First-principles data

PBEsol run on C15 CaPd2 finished: a = 7.607 Å, volumetric mass density = 7.633 g cm⁻³, avg. NN distance rNN = 2.844 Å [expt.: a = 7.652 Å (C15)]
PBEsol run on Bi3SbSeSTe4, nanosheet finished: a = 4.210 Å, b-axis lattice constant = 7.310 Å, avg. NN distance rNN = 2.937 Å, thickness d from the bottommost to the topmost atom = 7.458 Å
PBE+D3(BJ) run on S (P3121) (remark: doubtful) finished: a = 4.327 Å
PBE run on ordered Sn0.2Ge0.8Te (I4/mmm) finished: a = 4.318 Å, lattice constant c = 30.50 Å, volumetric mass density = 6.115 g cm⁻³, avg. NN distance rNN = 2.978 Å, shortest Te–neighbor distance in the first coordination shell = 2.945 Å, first-shell Te bond distance (max.) = 3.158 Å
PBE run on Co (Fm-3m) finished: a = 3.514 Å, volumetric mass density = 9.020 g cm⁻³, avg. NN distance rNN = 2.485 Å [expt.: a = 3.544 Å (β, face-centered cubic, powder, 291 K, annealed at 793-823 K and quenched, X-ray diffraction), density 8.7 g/cm³ (β, 293 K)]
PBE+U run on Cs2CuCr3F12 (R-3m) finished: a = 7.465 Å, lattice constant c = 18.59 Å
PBE run on ordered Pt2Ge1.5Si1.5 (P-6m2) finished: a = 4.021 Å, lattice constant c = 12.37 Å, volumetric mass density = 10.38 g cm⁻³, avg. NN distance rNN = 2.527 Å, shortest Pt–neighbor distance in the first coordination shell = 2.480 Å, first-shell Pt bond distance (max.) = 2.791 Å
PBE run on brookite TiO2 finished: a = 5.179 Å, b-axis lattice constant = 9.263 Å, lattice constant c = 5.505 Å, volumetric mass density = 4.017 g cm⁻³, avg. NN distance rNN = 1.888 Å, shortest Ti–neighbor distance in the first coordination shell = 1.867 Å [expt.: a = 9.19 Å (oP24, on the paper's own axes), density 4.133 g/cm³ (brookite, 298 K, calculated from X-ray cell)]